Task: estimate the PBEsol result for Pb_Al (next to 2 Al and 6 Au) in Al3 Au7 La2 (space group P2/m) (1/6 substitution).
Answer: density of states within about 0.4 eV of the Fermi level 0.439 states/eV per atom

Q: What does r2SCAN give for As2 Si2 Ta1 V1 (space group P4mm)?
A: The density of states within about 0.4 eV of the Fermi level is 0.247 states/eV per atom.

Q: What does PBEsol+SOC give for Cl1 Eu1 O3 Ti1 (space group C2/m)?
A: The density of states within about 0.4 eV of the Fermi level is 0.963 states/eV per atom, the largest spin moment on one atom is 5.974 μB and the largest orbital moment on one atom, in size is 1.177 μB.

Task: estimate the mTASK result for Ni substituting for Rh in CsCl-type RhIn (space group Pm-3m) (12.5% Ni).
Answer: density of states within about 0.4 eV of the Fermi level 0.475 states/eV per atom

Task: estimate the HSE06 result for Hf_Nb in Nb4 O5 (space group P4₂/nmc) (1/16 substitution).
Answer: density of states within about 0.4 eV of the Fermi level 0.178 states/eV per atom

Task: estimate the vdW-DF-cx result for Co1 Mg2 Rh1 Si1 (space group Pmc2₁).
Answer: density of states within about 0.4 eV of the Fermi level 0.508 states/eV per atom

Task: estimate the r2SCAN result for Mn_Nb in rock-salt niobium carbide (space group Fm3̄m) (1/16 substitution).
Answer: density of states within about 0.4 eV of the Fermi level 0.388 states/eV per atom, spin polarisation near the Fermi level 8.83 % and largest spin moment on one atom 3.243 μB

Task: estimate the HSE06 result for Cu_Zn in Ca1 Mg1 Y1 Zn1 (space group F4̄3m) (1/8 substitution).
Answer: density of states within about 0.4 eV of the Fermi level 0.578 states/eV per atom

Task: estimate the r2SCAN result for neutral V_O (next to 2 Cr and 4 Mg) in Cr1 Mg6 Ni1 O8 (space group P4/mmm) (32-atom supercell).
Answer: density of states within about 0.4 eV of the Fermi level 0.094 states/eV per atom, spin polarisation near the Fermi level -34.66 %, net spin moment of the cell 10.71 μB and largest spin moment on one atom 3.147 μB

Task: estimate the PBEsol+D3(BJ) result for P substituting for Ge (next to 2 Ge and 2 Sn) in SnGe (space group Cm) (1 in 18).
Answer: density of states within about 0.4 eV of the Fermi level 0.154 states/eV per atom

Q: What does HSE06 give for Ge_Al in Al1 Co1 Ir1 Pt1 (space group P4mm) (25% Ge doping) (remark: doubtful: the cell isn't fully relaxed)?
A: The density of states within about 0.4 eV of the Fermi level is 0.252 states/eV per atom, the spin polarisation near the Fermi level is -16.54 %, the net spin moment of the cell is 10.27 μB and the largest spin moment on one atom is 2.461 μB.

Q: What does HSE06 give for Ga3 Ir1 Sc3 (space group C2/m)?
A: The density of states within about 0.4 eV of the Fermi level is 0.468 states/eV per atom.

Q: What does r2SCAN give for Co2 Ge7 Hf4 Ni2 Si1 (space group Cm)?
A: The density of states within about 0.4 eV of the Fermi level is 0.404 states/eV per atom and the energy of mixing from Hf2CoNiSi4 and Hf2CoNiGe4 in the Pm structure is 7.673 meV/atom.

Q: What does HSE06 give for Pd_Ru in Ca2 O7 Ru2 (space group I4₁/amd) (1/8 substitution) (remark: doubtful: the cells may differ in a second way, such as a distortion that only some of them made, so their differences needn't come from the stated change)?
A: The density of states within about 0.4 eV of the Fermi level is 0.323 states/eV per atom.

Task: estimate the LDA result for In_Au (next to 8 Au and 4 Cu) in Au4 Cu1 (space group I4/mmm) (1/20 substitution) (remark: doubtful: the k-mesh, or the interpolation on it, may be too coarse).
Answer: density of states within about 0.4 eV of the Fermi level 0.264 states/eV per atom

Q: What does HSE06+D3(BJ) give for a neutral W vacancy (site 2 of 3) in NbW3S3Se5 (space group Cm) (24-atom cell) (remark: doubtful: the cell, or its vacuum, may be too small for this result)?
A: The density of states within about 0.4 eV of the Fermi level is 0.049 states/eV per atom.

Task: estimate the HSE06 result for neutral V_Ga in Ga2 Pt3 Sr1 (space group P6/mmm) (36-atom supercell).
Answer: density of states within about 0.4 eV of the Fermi level 0.266 states/eV per atom

Q: What does PBEsol give for As_Si (site 13 of 13) in C1 Ge2 Si13 (space group Cm) (1/39 substitution)?
A: The density of states within about 0.4 eV of the Fermi level is 0.085 states/eV per atom.

Task: estimate the PBEsol result for neutral V_Cu (site 2 of 3) in Al4 Cu3 Ru1 (space group P4/mmm) (32-atom supercell).
Answer: density of states within about 0.4 eV of the Fermi level 0.347 states/eV per atom

Task: estimate the HSE06 result for Al6 Nb4 Rh1 Ru1 (space group P3̄m1) (remark: doubtful: the average over energy may be far from the value at the Fermi level itself, and can even change the other way).
Answer: density of states within about 0.4 eV of the Fermi level 0.452 states/eV per atom

Task: estimate the r2SCAN+SOC result for Cd_Au in B11 TiAu (1/16 substitution).
Answer: density of states within about 0.4 eV of the Fermi level 0.527 states/eV per atom

Task: estimate the HSE06 result for neutral V_Hf (site 1 of 3) in C7 Hf3 Nb3 Ti1 (space group Cm) (42-atom supercell).
Answer: density of states within about 0.4 eV of the Fermi level 0.219 states/eV per atom

Q: What does GFN1-xTB (tight binding) give for C1 Ge2 Si2 (space group Cm)?
A: The density of states within about 0.4 eV of the Fermi level is 0.064 states/eV per atom.

Q: What does r2SCAN give for neutral Vac_V (site 1 of 2) in Mo3 V4 (space group R3̄m) (28-atom supercell)?
A: The density of states within about 0.4 eV of the Fermi level is 0.928 states/eV per atom.

Task: estimate the PBEsol result for Cs_Ba (next to 12 Ag and 6 Au) in Ag5 Au5 Ba2 (space group Pmmm) (1/4 substitution).
Answer: density of states within about 0.4 eV of the Fermi level 0.369 states/eV per atom

Q: What does BEEF-vdW give for Ag1 Mo7 (space group C2/m)?
A: The density of states within about 0.4 eV of the Fermi level is 0.746 states/eV per atom.

Task: estimate the HSE06 result for Ag5 Pt7 (space group Pmm2).
Answer: density of states within about 0.4 eV of the Fermi level 0.506 states/eV per atom

Q: What does PBEsol give for Si_B (site 5 of 7) in B7 N5 P2 (space group R3m) (3.57% Si doping)?
A: The density of states within about 0.4 eV of the Fermi level is 0.100 states/eV per atom.

Q: What does HSE06 give for Al1 As2 Ga1 In4 Sb4 (space group C222)?
A: The density of states within about 0.4 eV of the Fermi level is 0.324 states/eV per atom.

Task: estimate the PBEsol result for Fe16 Mn1 Pd6 V1 (space group Fmmm) (remark: doubtful).
Answer: density of states within about 0.4 eV of the Fermi level 1.166 states/eV per atom, spin polarisation near the Fermi level -38.76 %, highest zone-centre vibration of the computed cell 299.1 cm⁻¹ and largest spin moment on one atom 2.973 μB

Task: estimate the HSE06 result for neutral V_Ru in Br4 Cl2 Cs2 Ru1 (space group I4/mmm) (36-atom supercell).
Answer: density of states within about 0.4 eV of the Fermi level 0.018 states/eV per atom, net spin moment of the cell 6 μB and largest spin moment on one atom 1.548 μB

Q: What does HSE06 give for In_Ga in Ga1 Hf1 Mg1 Rh1 (space group F4̄3m) (1/8 substitution)?
A: The density of states within about 0.4 eV of the Fermi level is 0.377 states/eV per atom.